Calculated properties

SnGe2I6 (R-3, no. 148); r²SCAN+rVV10; heat of formation -0.38 eV/atom
fluoborite (Mg3BO3F3); r²SCAN+rVV10; bulk modulus B 119 GPa
BaIr2P2 (I4/mmm); DFT (r2SCAN); calculated density 9.69 g/cm3; ΔE vs. competing phases 28 meV atom⁻¹; E_coh per atom 5.59 eV/atom; N(EF) 0.49 per eV per atom
BiLiGeS4(100) surface (P4/nnc, no. 126); r²SCAN+rVV10; ionization potential 6.66 eV
NiSi2 (Fm-3m), spin-orbit: if heavy; phonons alone in r²SCAN, at 300 K; phonon-limited electrical resistivity at room temperature (r2SCAN, including any spin-orbit correction) 11.69 micro-ohm cm; electron λ_mfp (300 K, r2SCAN, any SOC correction applied) 14.0 nm
Ca2GeSe3 (Immm, no. 71); r²SCAN+rVV10; heat of formation -1.57 eV/atom
Bi2CdSr2(130) surface (Cmc21, no. 36); r²SCAN+rVV10; ionization potential 3.31 eV
ordered Sr2AlTa0.375Nb0.625O6 (P4/mmm, no. 123); hybrid DFT (HSE06); V/N 11.7 A^3/atom
SrLaAlTiO6 (F-43m); DFT (r2SCAN); bulk modulus B 199 GPa
Ta3BiS6 (P63/mcm, no. 193), temperature: 300; DFT (r2SCAN); κL along c at room temperature (r2SCAN-BTE) 2.99 W/(m·K)
(NO)2(B2F7)(BF4) (C2); r²SCAN+rVV10; V/N 12.5 A^3/atom
Au2MgO4 (C2/c, no. 15); DFT (r2SCAN); V/N 11.9 A^3/atom
RuMo5(10-10) surface (P-3m1, no. 164); r²SCAN+rVV10; workfunction 4.17 eV
In2CuLiTe4 (I-42m, no. 121); DD-r²SCANH with spin-orbit coupling; energy by which the lowest direct gap exceeds the band gap with the DD-r2SCANH functional 0.00 eV
AuNaO2 (P21/c, no. 14); DFT (r2SCAN); magnetic moment per atom 0.00 μ_B/atom
Co6FeMn (P4/mmm, no. 123); DFT (r2SCAN); heat of formation -0.09 eV/atom
InWO4 (Pnma), no spin; DFT (r2SCAN); calculated density 6.01 g/cm3; E_coh per atom 5.66 eV/atom
MgNiO2 (R-3m), temperature: 300; r²SCAN+U+rVV10; 4-phonon to total scattering rate ratio τ_4ph⁻¹/τ_tot⁻¹ for heat-carrying modes (phonon BTE, r2SCAN+U, 300 K) 5.6 %; thermal-conductivity-weighted median phonon mean free path Λ50 at room temperature (Boltzmann transport, r2SCAN with Hubbard U) 41.9 nm
AlInAuAgTe4 (I-4, no. 82); r²SCAN+rVV10; V/N 31.5 A^3/atom
ordered Ga0.5Al0.5SiAs (P3m1, no. 156), temperature: 300; DFT (r2SCAN); largest eigenvalue of κ_lat (r2SCAN, phonon BTE, T = 300 K) 53.10 W/(m·K); isotope-pure κph at room temperature, averaged over directions (BTE, r2SCAN) 47.93 W/(m·K); 4ph scattering rate Γ_4ph normalised by the total rate for heat-carrying modes at room temperature (BTE with r2SCAN force constants) 9.2 %; Λ50 at room temperature (phonon BTE, r2SCAN) 185.3 nm; BTE-calculated LTC along the a axis at room temperature using r2SCAN 53.10 W/(m·K); κ_lat,b (300 K, BTE, r2SCAN) 53.10 W/(m·K)
Au2S (Pn-3m, no. 224); hybrid DFT (HSE06); calculated min. direct gap 2.89 eV
LiSbSe2 (Fd-3m), (100) surface; DFT (r2SCAN); surface formation energy 0.24 J/m2
BiNF (R3m, no. 160), no spin; r²SCAN+rVV10; calculated density 9.14 g/cm3; E_coh per atom 3.20 eV/atom; N(EF) 0.338 per eV per atom
ErHg2 (P6/mmm), (11-22) surface; DFT (r2SCAN); workfunction 3.71 eV
Ca2C3 (I-43d, no. 220); DFT (r2SCAN); magnetic moment per atom 0.00 μ_B/atom
AlBe2LiGe4S8Cl8 (C2, no. 5); DFT (r2SCAN); heat of formation -1.07 eV/atom
TiCl2 (Cmcm, no. 63); r²SCAN+U+rVV10; calculated density 3.03 g/cm3; ΔE vs. competing phases 114 meV atom⁻¹ [measured: TiCl2 (P-3m1): density 3.13 g/cm³ (298 K, printed as relative density)]
HgV2O6 (Cmce); DD-RSH-CAM with spin-orbit coupling; calculated minimum direct energy gap less the fundamental gap with the dielectric-dependent range-separated hybrid DD-RSH-CAM 0.04 eV
Sr2Cs2SbAsO6 (P3, no. 143); DFT (r2SCAN); magnetic moment per atom 0.00 μ_B/atom
Mn23SbO48 (Cmmm, no. 65); r²SCAN+U (remark: the magnetic order is undecided); magnetic moment per atom 0.04 μ_B/atom
Cu2Y2O5 (Pmmn, no. 59); r²SCAN+U; calculated density 5.12 g/cm3; ΔE vs. competing phases 55 meV atom⁻¹
InPb (P63/mmc); DFT (r2SCAN); V/N 29.1 A^3/atom